{"compound": "K₂O₃Pb", "space_group": "Cmc2₁", "method": "HSE06", "calculated Eg (direct) [eV]": 2.80}
{"compound": "BaMg₂Sb₂", "space_group": "P-3m1", "method": "r²SCAN+rVV10", "magnetization M [μB/atom]": 0.00}